Relaxed structures from a DFT study of Mo on Si's site at the 90° Shockley partial in Si (Fd-3m)

They can include metastable forms and reference structures, such as a clean host or a free molecule. Learned potentials proposed many of the starting structures, and made any amorphous part.

The defect in the dipole's cell (MoSi575, charge -1, net moment 1 μB), relaxed in r2SCAN:
576
Lattice="18.8433 -18.9121 -0.0004 21.0148 18.9121 -0.0003 0 0 15.3992" pbc="T T T"
Si 16.461 -12.982 0.039
Si 23.084 -12.989 0.047
Si 18.675 -12.196 0.037
Si 25.257 -12.154 0.043
Si 11.933 -9.842 0.027
Si 18.644 -9.836 -0.001
Si 7.472 -6.651 0.047
Si 9.704 -5.783 0.045
Si 30.739 3.39 0.045
Si 30.726 5.804 0.032
Si 32.955 6.673 0.039
Si 26.259 9.048 0.006
Si 21.787 9.852 0.001
Si 28.494 9.863 0.028
Si 15.166 12.171 0.031
Si 21.751 12.212 0.035
Si 17.341 13 0.032
Si 23.966 13.001 0.046
Si 21.004 -16.149 0.095
Si 16.559 -15.343 0.074
Si 9.694 -3.368 0.067
Si 31.846 -2.945 0.071
Si 5.063 -2.746 0.104
Si 37.965 -0.388 0.146
Si 35.366 2.767 0.078
Si 8.646 2.898 0.131
Si 4.338 3.57 0.1
Si 17.242 15.351 0.078
Si 23.866 15.361 0.085
Si 19.418 16.162 0.082
Si 2.473 0.405 0.179
Si 35.723 0.411 0.179
Si 31.553 -0.65 0.325
Si 4.731 -0.39 0.254
Si 9.086 0.619 0.533
Si 29.395 -0.585 1.272
Si 11.357 0.628 1.428
Si 15.752 -0.394 1.699
Si 26.453 -3.553 1.84
Si 13.152 -3.469 1.827
Si 19.919 -3.535 1.844
Si 15.454 -2.739 1.827
Si 22.16 -2.731 1.849
Si 22.488 -0.387 1.803
Si 18.017 0.395 1.766
Si 24.79 0.379 1.819
Si 18.295 2.745 1.824
Si 11.776 2.91 1.789
Si 20.534 3.547 1.841
Si 13.991 3.596 1.809
Si 14.054 5.935 1.849
Si 15.3 -9.831 1.927
Si 21.952 -9.838 1.924
Si 28.52 -9.794 1.877
Si 17.531 -9.049 1.919
Si 24.149 -9.027 1.918
Si 30.729 -6.771 1.88
Si 17.567 -6.685 1.881
Si 24.178 -6.68 1.883
Si 19.801 -5.895 1.879
Si 26.384 -5.897 1.864
Si 13.087 -5.849 1.88
Si 28.65 -2.787 1.893
Si 25.015 2.733 1.856
Si 27.321 3.435 1.893
Si 27.358 5.832 1.898
Si 20.638 5.907 1.874
Si 29.604 6.638 1.95
Si 16.26 6.705 1.871
Si 22.873 6.696 1.886
Si 9.686 6.801 1.868
Si 16.28 9.05 1.908
Si 22.901 9.06 1.919
Si 11.901 9.822 1.876
Si 25.133 9.846 1.931
Si 18.477 9.855 1.917
Si 17.69 -16.139 2.011
Si 19.888 -15.347 2.012
Si 13.1 -13.007 1.968
Si 19.787 -12.99 1.969
Si 15.324 -12.202 1.958
Si 21.985 -12.194 1.966
Si 10.816 -9.018 1.953
Si 10.828 -6.615 1.957
Si 32.913 -5.975 1.964
Si 6.317 -5.884 1.979
Si 32.851 -3.647 2.035
Si 6.242 -3.511 2.017
Si 34.985 -2.759 2.007
Si 8.464 -2.646 2.029
Si 31.966 2.668 1.991
Si 5.436 2.77 2.036
Si 34.181 3.532 1.989
Si 7.566 3.661 2.043
Si 7.508 5.993 1.973
Si 29.611 9.04 1.95
Si 18.437 12.21 1.955
Si 25.105 12.218 1.964
Si 20.635 13.005 1.964
Si 20.528 15.362 2.005
Si 22.726 16.154 2.016
Si 1.401 -0.397 2.099
Si 34.676 -0.403 2.12
Si 39.006 0.411 2.086
Si 32.426 0.33 2.239
Si 5.8 0.423 2.205
Si 8.081 -0.31 2.392
Si 12.378 -0.302 3.422
Mo 28.466 0.187 3.356
Si 14.673 0.407 3.597
Si 12.027 -2.644 3.743
Si 19.096 -0.397 3.696
Si 25.97 -0.428 3.72
Si 21.355 0.404 3.704
Si 15.002 2.75 3.725
Si 10.774 3.759 3.739
Si 18.639 -9.842 3.85
Si 25.226 -9.824 3.847
Si 14.178 -9.034 3.847
Si 20.853 -9.05 3.844
Si 27.42 -9.045 3.804
Si 14.205 -6.656 3.809
Si 20.888 -6.692 3.808
Si 27.419 -6.725 3.793
Si 29.632 -6.037 3.798
Si 16.459 -5.895 3.8
Si 23.102 -5.89 3.805
Si 29.64 -3.731 3.792
Si 16.56 -3.533 3.757
Si 23.22 -3.538 3.778
Si 18.822 -2.748 3.76
Si 25.435 -2.734 3.768
Si 28.498 2.595 3.822
Si 21.625 2.756 3.761
Si 17.226 3.539 3.751
Si 23.89 3.539 3.768
Si 17.328 5.897 3.79
Si 23.982 5.904 3.805
Si 10.78 6.063 3.78
Si 12.999 6.742 3.778
Si 19.543 6.699 3.801
Si 26.237 6.67 3.815
Si 13 9.062 3.798
Si 19.572 9.058 3.837
Si 26.259 9.053 3.849
Si 15.196 9.838 3.838
Si 21.787 9.85 3.847
Si 21.003 -16.151 3.945
Si 16.544 -15.35 3.927
Si 16.453 -12.989 3.891
Si 23.082 -12.992 3.897
Si 18.668 -12.202 3.888
Si 25.255 -12.158 3.892
Si 11.942 -9.828 3.876
Si 7.475 -6.653 3.898
Si 9.706 -5.784 3.895
Si 9.696 -3.368 3.917
Si 31.721 -2.774 3.906
Si 35.345 2.758 3.932
Si 30.754 3.446 3.887
Si 30.748 5.838 3.877
Si 32.967 6.694 3.887
Si 28.496 9.86 3.878
Si 15.16 12.172 3.881
Si 21.751 12.211 3.883
Si 17.334 13.005 3.883
Si 23.967 13 3.893
Si 17.233 15.358 3.928
Si 23.866 15.36 3.934
Si 19.41 16.164 3.936
Si 5.063 -2.746 3.954
Si 30.989 -0.491 3.966
Si 37.93 -0.391 4.019
Si 2.473 0.403 4.032
Si 8.648 2.897 3.98
Si 4.337 3.568 3.95
Si 4.732 -0.391 4.105
Si 35.666 0.399 4.06
Si 9.091 0.619 4.383
Si 11.362 0.629 5.277
Si 28.607 -0.675 5.491
Si 15.751 -0.393 5.548
Si 22.421 -0.387 5.628
Si 18.014 0.395 5.613
Si 24.685 0.378 5.552
Si 11.778 2.911 5.638
Si 28.519 -9.798 5.724
Si 30.73 -6.792 5.721
Si 17.56 -6.692 5.731
Si 24.158 -6.704 5.736
Si 19.793 -5.901 5.727
Si 26.363 -5.942 5.724
Si 13.087 -5.849 5.73
Si 26.428 -3.61 5.698
Si 13.152 -3.469 5.677
Si 19.904 -3.541 5.691
Si 15.454 -2.738 5.676
Si 22.138 -2.737 5.688
Si 18.293 2.744 5.672
Si 24.993 2.73 5.682
Si 20.531 3.547 5.686
Si 27.289 3.489 5.67
Si 13.994 3.596 5.658
Si 14.055 5.935 5.698
Si 20.637 5.907 5.722
Si 27.343 5.866 5.742
Si 16.261 6.703 5.719
Si 22.871 6.698 5.731
Si 9.686 6.798 5.717
Si 11.904 9.806 5.724
Si 13.082 -13.021 5.817
Si 19.782 -12.996 5.818
Si 15.31 -12.213 5.81
Si 21.98 -12.202 5.816
Si 15.292 -9.839 5.777
Si 21.944 -9.849 5.775
Si 17.524 -9.056 5.769
Si 10.816 -9.019 5.803
Si 24.14 -9.046 5.769
Si 10.829 -6.615 5.808
Si 6.318 -5.884 5.828
Si 32.89 -5.941 5.787
Si 32.807 -3.595 5.818
Si 28.667 -2.979 5.76
Si 34.953 -2.75 5.846
Si 31.925 2.662 5.831
Si 34.156 3.514 5.845
Si 7.508 5.991 5.823
Si 29.602 6.636 5.796
Si 16.28 9.048 5.755
Si 29.612 9.038 5.804
Si 22.9 9.062 5.767
Si 25.132 9.847 5.777
Si 18.476 9.855 5.765
Si 18.435 12.21 5.801
Si 25.106 12.218 5.812
Si 20.634 13.003 5.812
Si 17.686 -16.143 5.858
Si 19.885 -15.351 5.861
Si 6.244 -3.512 5.865
Si 8.466 -2.647 5.878
Si 1.4 -0.4 5.949
Si 34.458 -0.421 5.931
Si 39.003 0.409 5.934
Si 5.437 2.769 5.885
Si 7.567 3.66 5.893
Si 20.527 15.36 5.852
Si 22.725 16.152 5.865
Si 32.081 0.274 5.963
Si 5.804 0.422 6.053
Si 8.085 -0.31 6.241
Si 12.379 -0.302 7.273
Si 14.674 0.407 7.449
Si 19.085 -0.398 7.549
Si 25.609 -0.403 7.539
Si 27.841 0.339 7.454
Si 27.421 -6.747 7.649
Si 16.555 -3.537 7.608
Si 23.187 -3.542 7.622
Si 18.816 -2.75 7.612
Si 25.404 -2.758 7.61
Si 12.027 -2.643 7.593
Si 21.339 0.407 7.556
Si 28.357 2.667 7.614
Si 15.002 2.751 7.576
Si 21.617 2.759 7.61
Si 17.226 3.537 7.6
Si 23.881 3.541 7.606
Si 10.775 3.758 7.589
Si 17.328 5.893 7.637
Si 10.781 6.063 7.63
Si 13.002 6.738 7.629
Si 19.543 6.698 7.65
Si 16.448 -12.994 7.739
Si 23.08 -12.995 7.746
Si 18.664 -12.207 7.737
Si 25.254 -12.165 7.743
Si 11.927 -9.85 7.727
Si 18.634 -9.846 7.7
Si 25.223 -9.833 7.699
Si 20.848 -9.054 7.694
Si 27.42 -9.063 7.657
Si 14.167 -9.048 7.697
Si 7.475 -6.651 7.748
Si 14.198 -6.666 7.66
Si 20.878 -6.696 7.659
Si 29.649 -6.106 7.661
Si 16.453 -5.901 7.651
Si 23.09 -5.896 7.655
Si 9.706 -5.783 7.745
Si 29.667 -3.816 7.679
Si 30.708 3.37 7.74
Si 30.708 5.791 7.734
Si 23.977 5.907 7.652
Si 26.228 6.685 7.665
Si 32.941 6.661 7.739
Si 13.002 9.058 7.65
Si 19.572 9.057 7.684
Si 26.254 9.063 7.703
Si 15.192 9.85 7.676
Si 21.787 9.85 7.696
Si 28.495 9.863 7.728
Si 15.151 12.19 7.706
Si 21.752 12.211 7.73
Si 17.329 13.009 7.726
Si 23.967 12.999 7.741
Si 21.003 -16.153 7.793
Si 16.54 -15.355 7.773
Si 9.697 -3.368 7.767
Si 31.766 -2.878 7.798
Si 5.065 -2.747 7.802
Si 37.877 -0.396 7.83
Si 35.582 0.385 7.845
Si 35.339 2.754 7.773
Si 8.649 2.897 7.83
Si 4.336 3.565 7.799
Si 17.221 15.363 7.764
Si 23.868 15.359 7.78
Si 19.4 16.164 7.775
Si 2.479 0.402 7.875
Si 4.737 -0.392 7.952
Si 31.246 -0.599 8.095
Si 9.093 0.619 8.233
Si 11.363 0.629 9.127
Si 29.033 -0.638 9.155
Si 15.749 -0.394 9.401
Si 26.422 -3.599 9.536
Si 13.151 -3.471 9.527
Si 19.897 -3.543 9.545
Si 28.635 -2.917 9.536
Si 15.453 -2.739 9.527
Si 22.13 -2.738 9.545
Si 22.368 -0.385 9.504
Si 18.012 0.395 9.47
Si 24.605 0.416 9.481
Si 18.291 2.745 9.524
Si 24.961 2.758 9.544
Si 11.779 2.911 9.489
Si 20.529 3.548 9.538
Si 27.262 3.5 9.548
Si 13.994 3.596 9.51
Si 15.292 -9.838 9.626
Si 21.944 -9.848 9.624
Si 28.522 -9.805 9.58
Si 17.524 -9.055 9.619
Si 24.14 -9.043 9.618
Si 30.745 -6.814 9.591
Si 17.558 -6.692 9.582
Si 24.16 -6.7 9.583
Si 13.086 -5.851 9.58
Si 19.789 -5.902 9.579
Si 26.366 -5.936 9.566
Si 14.055 5.936 9.551
Si 20.635 5.908 9.572
Si 27.331 5.877 9.592
Si 16.262 6.704 9.564
Si 22.869 6.698 9.582
Si 9.687 6.793 9.569
Si 16.28 9.049 9.594
Si 22.899 9.062 9.617
Si 11.91 9.789 9.585
Si 18.477 9.854 9.612
Si 25.129 9.853 9.631
Si 18.435 12.21 9.644
Si 17.686 -16.143 9.702
Si 19.885 -15.352 9.708
Si 13.087 -13.017 9.667
Si 19.782 -12.996 9.667
Si 15.314 -12.21 9.658
Si 21.98 -12.202 9.665
Si 10.813 -9.022 9.653
Si 10.827 -6.617 9.658
Si 32.915 -5.979 9.65
Si 6.317 -5.883 9.678
Si 32.856 -3.645 9.705
Si 6.243 -3.511 9.715
Si 34.984 -2.758 9.709
Si 8.465 -2.646 9.728
Si 38.985 0.405 9.747
Si 31.946 2.662 9.692
Si 5.437 2.768 9.734
Si 34.17 3.522 9.691
Si 7.567 3.658 9.743
Si 7.508 5.989 9.674
Si 29.594 6.632 9.65
Si 29.609 9.037 9.654
Si 25.104 12.223 9.664
Si 20.634 13.004 9.657
Si 20.527 15.361 9.692
Si 22.725 16.152 9.708
Si 1.389 -0.401 9.777
Si 34.588 -0.412 9.836
Si 5.805 0.421 9.902
Si 32.296 0.31 9.963
Si 8.085 -0.31 10.091
Si 12.379 -0.302 11.125
Si 28.048 0.317 11.141
Si 25.753 -0.394 11.336
Si 14.675 0.406 11.303
Si 12.027 -2.644 11.444
Si 19.076 -0.397 11.414
Si 21.324 0.411 11.437
Si 15.003 2.75 11.428
Si 10.775 3.756 11.441
Si 18.639 -9.84 11.549
Si 25.226 -9.827 11.547
Si 27.423 -9.052 11.506
Si 14.169 -9.045 11.547
Si 20.854 -9.047 11.544
Si 14.199 -6.665 11.51
Si 20.886 -6.689 11.508
Si 27.425 -6.733 11.494
Si 29.643 -6.055 11.494
Si 16.453 -5.9 11.502
Si 23.101 -5.886 11.503
Si 29.65 -3.75 11.48
Si 16.554 -3.537 11.461
Si 23.206 -3.529 11.471
Si 18.814 -2.75 11.467
Si 25.429 -2.739 11.453
Si 28.397 2.662 11.45
Si 21.608 2.762 11.468
Si 17.226 3.54 11.453
Si 23.87 3.552 11.477
Si 17.327 5.899 11.488
Si 23.97 5.915 11.509
Si 10.781 6.06 11.482
Si 13.001 6.736 11.486
Si 19.544 6.698 11.503
Si 26.223 6.687 11.521
Si 13.004 9.056 11.514
Si 19.571 9.057 11.535
Si 15.203 9.825 11.528
Si 21.787 9.849 11.547
Si 21.003 -16.152 11.64
Si 16.553 -15.346 11.622
Si 16.456 -12.986 11.588
Si 23.082 -12.993 11.596
Si 18.671 -12.2 11.586
Si 25.255 -12.16 11.592
Si 11.93 -9.845 11.577
Si 7.473 -6.651 11.598
Si 9.705 -5.784 11.595
Si 9.696 -3.368 11.617
Si 31.784 -2.894 11.646
Si 35.357 2.764 11.625
Si 30.73 3.385 11.592
Si 4.337 3.567 11.648
Si 30.718 5.801 11.584
Si 32.949 6.668 11.589
Si 26.253 9.065 11.553
Si 28.494 9.863 11.579
Si 15.175 12.154 11.561
Si 21.75 12.211 11.58
Si 17.344 12.998 11.578
Si 23.965 12.999 11.593
Si 17.25 15.352 11.62
Si 23.864 15.36 11.63
Si 19.423 16.161 11.627
Si 5.062 -2.747 11.65
Si 37.951 -0.391 11.69
Si 2.468 0.402 11.713
Si 35.702 0.407 11.718
Si 8.647 2.897 11.681
Si 4.728 -0.391 11.795
Si 31.331 -0.609 11.981
Si 9.09 0.619 12.084
Si 29.088 -0.602 12.98
Si 11.36 0.628 12.978
Si 15.749 -0.394 13.257
Si 22.44 -0.383 13.34
Si 18.012 0.396 13.333
Si 24.714 0.402 13.306
Si 11.778 2.909 13.34
Si 28.521 -9.797 13.428
Si 30.731 -6.768 13.438
Si 17.564 -6.687 13.432
Si 24.171 -6.688 13.432
Si 13.086 -5.85 13.431
Si 19.798 -5.896 13.429
Si 26.377 -5.914 13.414
Si 26.45 -3.574 13.384
Si 13.151 -3.47 13.378
Si 19.91 -3.537 13.394
Si 28.667 -2.877 13.383
Si 15.453 -2.739 13.38
Si 22.147 -2.732 13.394
Si 18.292 2.746 13.378
Si 24.985 2.752 13.391
Si 20.53 3.548 13.4
Si 27.283 3.489 13.39
Si 13.994 3.594 13.361
Si 14.056 5.932 13.404
Si 20.635 5.908 13.428
Si 27.341 5.869 13.435
Si 16.262 6.704 13.42
Si 22.87 6.697 13.443
Si 9.687 6.799 13.418
Si 11.9 9.822 13.433
Si 13.097 -13.007 13.517
Si 19.788 -12.99 13.517
Si 15.323 -12.203 13.508
Si 21.986 -12.195 13.514
Si 15.298 -9.832 13.476
Si 21.951 -9.84 13.474
Si 10.815 -9.02 13.504
Si 17.53 -9.05 13.469
Si 24.147 -9.033 13.467
Si 10.828 -6.616 13.508
Si 32.929 -6.008 13.49
Si 6.315 -5.882 13.528
Si 32.888 -3.689 13.532
Si 31.968 2.675 13.545
Si 34.188 3.534 13.542
Si 7.508 5.992 13.524
Si 29.599 6.635 13.501
Si 16.282 9.048 13.456
Si 29.61 9.039 13.503
Si 22.899 9.062 13.472
Si 25.13 9.847 13.486
Si 18.479 9.852 13.465
Si 18.44 12.206 13.501
Si 25.103 12.219 13.516
Si 20.638 13.002 13.511
Si 17.695 -16.138 13.554
Si 19.892 -15.346 13.558
Si 6.24 -3.51 13.564
Si 35.002 -2.764 13.551
Si 8.462 -2.646 13.577
Si 1.412 -0.397 13.637
Si 39.024 0.414 13.615
Si 5.435 2.769 13.584
Si 7.565 3.66 13.592
Si 20.533 15.359 13.551
Si 22.729 16.153 13.563
Si 34.674 -0.407 13.664
Si 5.795 0.421 13.75
Si 32.42 0.337 13.775
Si 8.078 -0.31 13.939
Si 12.374 -0.303 14.974
Si 28.101 0.342 14.985
Si 25.807 -0.384 15.217
Si 14.668 0.406 15.152
Si 27.431 -6.717 15.344
Si 16.561 -3.534 15.31
Si 23.221 -3.521 15.321
Si 18.826 -2.747 15.316
Si 25.445 -2.725 15.303
Si 12.025 -2.644 15.294
Si 19.113 -0.397 15.259
Si 21.383 0.402 15.283
Si 15.001 2.748 15.278
Si 28.409 2.678 15.309
Si 21.63 2.755 15.318
Si 17.224 3.54 15.304
Si 23.898 3.531 15.337
Si 10.773 3.758 15.289
Si 17.327 5.897 15.341
Si 10.78 6.063 15.331
Si 12.999 6.744 15.33
Si 25.23 -9.819 15.397
Si 14.172 -9.042 15.397
Si 20.859 -9.043 15.394
Si 27.426 -9.039 15.354
Si 14.202 -6.661 15.36
Si 20.894 -6.684 15.358
Si 29.638 -6.002 15.355
Si 16.458 -5.897 15.351
Si 23.109 -5.878 15.353
Si 29.659 -3.68 15.362
Si 23.984 5.898 15.361
Si 19.543 6.699 15.354
Si 26.24 6.662 15.379
Si 13 9.066 15.354
Si 19.572 9.058 15.388
Si 15.199 9.838 15.387
